SiGe5C6 in P31m, (10-10) slab, 4.8 Å thick layer; HSE06; calculated band gap 0.59 eV